Computed values

Q: What does GGA-PBEsol give for W2Al [I4/mmm]?
A: The DOS within ~0.2 eV of EF is 0.719 states/eV per atom, the ⟨vF⟩ is 3.814 10⁵ m/s, the VRH shear modulus G is 103.8 GPa, the E_Hill is 270.0 GPa, the elastic stiffness c11 is 349.9 GPa and the elastic stiffness c12 is 182.2 GPa.

Q: What does DFT-LDA give for Co2AgSi2 [P4/mbm] (lattice parameters set to Co2CuSi2 values)?
A: The DOS within ~0.2 eV of EF is 0.286 states/eV per atom.

Task: estimate the GFN1-xTB (tight binding) result for CSi3 [P-6m2] ((0001)-plane biaxial strain: +2.25%, cell clamped out of plane).
Answer: DOS within ~0.2 eV of EF 0.057 states/eV per atom, elastic strain energy 12.13 meV atom⁻¹ and mean in-plane stress σ∥ (positive = tensile) 5.173 GPa

Task: estimate the HSE result for AgInSb2 [Pmm2] (remark: doubtful: it relaxed to a cell whose proportions differ from the given one's by over 8%).
Answer: DOS within ~0.2 eV of EF 0.399 states/eV per atom and ⟨vF⟩ 8.990 10⁵ m/s

Q: What does HSE give for NbCo2Cu [P4/mmm] (lattice parameters set to NbRh2Cu values)?
A: The DOS within ~0.2 eV of EF is 0.633 states/eV per atom, the spin polarization ratio near the Fermi energy is 13.16 % and the max. atomic spin moment ms is 2.205 Bohr magnetons.

Q: What does LAK give for HfV2C [Cmmm] (lattice parameters set to HfTi2C values) (remark: doubtful: the cells may be in different spin or electronic states, so their differences needn't come from the stated change)?
A: The DOS within ~0.2 eV of EF is 0.679 states/eV per atom and the ⟨vF⟩ is 2.827 10⁵ m/s.

Task: estimate the r²SCAN+SOC result for Z phase (NbCrN) ([001] axis strained uniaxially by -1%).
Answer: DOS within ~0.2 eV of EF 0.366 states/eV per atom, elastic strain energy 1.633 meV atom⁻¹ and applied uniaxial stress (σ > 0 for tension) -4.838 GPa

Q: What does GGA-PBEsol give for SrAuCuGe2 [I-4m2] (biaxial ε∥ = +0.75%, (001) plane)?
A: The DOS within ~0.2 eV of EF is 0.313 states/eV per atom, the elastic strain energy is 0.802 meV atom⁻¹ and the mean in-plane stress σ∥ (positive = tensile) is 0.916 GPa.

Q: What does optB88-vdW give for Mg2NiAu3 [R-3m]?
A: The DOS within ~0.2 eV of EF is 0.540 states/eV per atom.

Task: estimate the optB88-vdW result for CdSn4Te5 [I4/mmm].
Answer: DOS within ~0.2 eV of EF 0.129 states/eV per atom

Q: What does AM05 give for Zr2CuP [Amm2]?
A: The DOS within ~0.2 eV of EF is 0.609 states/eV per atom, the ⟨vF⟩ is 3.702 10⁵ m/s, the direction-averaged Drude plasma frequency is 3.755 eV and the ρ0λ averaged over transport directions is 13.90 10⁻¹⁶ Ω m².

Task: estimate the DFT-LDA result for CeFeGe3 [I4mm] (remark: doubtful: the average over energy may be far from the value at the Fermi level itself, and can even change the other way).
Answer: DOS within ~0.2 eV of EF 1.214 states/eV per atom

Q: What does rVV10 give for ScMnAsO [P4/nmm] (biaxial ε∥ = +1%, (001) plane)?
A: The DOS within ~0.2 eV of EF is 0.408 states/eV per atom, the spin polarization ratio near the Fermi energy is -45.61 %, the max. atomic spin moment ms is 1.766 Bohr magnetons, the elastic strain energy is 1.685 meV atom⁻¹ and the mean in-plane stress σ∥ (positive = tensile) is 1.784 GPa.

Task: estimate the r²SCAN+D3(BJ) result for Hf2SSe2Te [P3m1].
Answer: DOS within ~0.2 eV of EF 0.176 states/eV per atom

Q: What does GGA-PBEsol give for Pd2PtSn [P4/mmm] (biaxial ε∥ = -4.5%, (001) plane)?
A: The DOS within ~0.2 eV of EF is 0.231 states/eV per atom, the ⟨vF⟩ is 3.287 10⁵ m/s, the elastic strain energy is 61.71 meV atom⁻¹ and the mean in-plane stress σ∥ (positive = tensile) is -15.24 GPa.

Task: estimate the r²SCAN result for MgTlO6Br [P312].
Answer: DOS within ~0.2 eV of EF 0.396 states/eV per atom